formula & case & method & remark & atoms-in-molecules (AIM) charge on Ir in the ground state [e] & Q$_{Bader}$ of Ir (final state, incl. core-hole charge) [e] & full span of initial-state Ir 4f7/2 XPS shifts within the set of like atoms (highest − lowest) [eV] \\
\hline
bare Ir(111) & surface Ir atom (bonded to 9 Ir, and to In of the adsorbate; level with the adsorbate-free surface's top heavy atom; one of 3 alike) beside the adsorbed product of the step InMe3 → InMe2* + Me*, coverage 0.98 per nm² & r²SCAN on r²SCAN+rVV10 geometries & the product may have lower forms & -0.16 & -0.30 & 0.07 \\